compound  space group  theory  result
CaCuIn₃  I4mm  r²SCAN  ρλ figure of merit along the worst transport axis 14.4 ×10⁻¹⁶ Ω m²
Fe4CoPt3  I4/mmm  r²SCAN  E_f -0.25 eV atom⁻¹
KMnSb  P4/nmm  r2SCAN+rVV10  V_zz(K) 0.176 ×10²¹ V/m²; η of the EFG at K 0.00; K quadrupolar coupling magnitude 0.257 MHz; maximum potassium nuclear quadrupole resonance (NQR) frequency 0.128 MHz; V_zz(Mn) 1.40 ×10²¹ V/m²; η of the EFG at Mn 0.00
Tl₂VBr₂Cl₄  Immm  r2SCAN+U+rVV10 shifted to the HSE06 gap  refractive index n (λ → ∞) 2.26; electronic dielectric constant 5.13; n at 589 nm 2.64; static electronic birefringence 0.063; birefringence (λ = 589 nm) 0.243; direct absorption edge (α = 1 μm⁻¹) 2.07 eV
Nb3NiAl3Ge2  P-62m  r²SCAN  Ni–Al nearest-neighbor distance 2.41 angstrom; Al–Ge nearest-neighbor distance 2.57 angstrom; Nb–Ni nearest-neighbor distance 2.66 angstrom
BiRuO₄  Pc  r²SCAN  mean Bader effective charge Q_B of Bi 2.06 e; mean Bader effective charge Q_B of Ru 2.08 e; mean Bader effective charge Q_B of O -1.04 e
LaCu₇O₁₂  Im3̄  r2SCAN shifted to the HSE06 gap  α_dir(589 nm) 80 per μm; theoretical maximum power conversion efficiency of a 0.5 μm thick solar cell from direct absorption 21.5 %
Mg₃Ti₂O₇  Cmc2₁  r²SCAN  Ti–O nearest-neighbor distance 1.89 angstrom; Mg–O nearest-neighbor distance 2.00 angstrom
RbLiCu₂(SO₄)₂(OH)·H₂O  Cm  r2SCAN+U  V_zz(Rb) 1.45 ×10²¹ V/m²; η of the EFG at Rb 0.66; Rb quadrupolar coupling magnitude 4.68 MHz; maximum rubidium nuclear quadrupole resonance (NQR) frequency 2.50 MHz; V_zz(Li) -0.155 ×10²¹ V/m²; η of the EFG at Li 0.81
Tl₂HgSiS₄  I4̄2m  r2SCAN+rVV10  density of states effective mass for electrons 0.60 mₑ; effective density of states for electrons at T = 300 K 1.2e+19 cm⁻³; CB1–CB2 separation 1.37 eV; m_h* 0.96 mₑ; m_dh* 1.8 mₑ; effective density of states in the valence band at 300 K 5.8e+19 cm⁻³
SrCd₂As₂  P3̄m1  r2SCAN+rVV10  density of states effective mass for electrons 0.087 mₑ; effective density of states for electrons at T = 300 K 6.4e+17 cm⁻³; CB1–CB2 separation 0.20 eV; m_h* 0.36 mₑ; m_dh* 0.69 mₑ; effective density of states in the valence band at 300 K 1.4e+19 cm⁻³
Ba₂Ag₅Zn₅  Amm2  r²SCAN  stiffness matrix element C44 13.9 GPa; stiffness matrix element C55 24.2 GPa; stiffness matrix element C66 22.5 GPa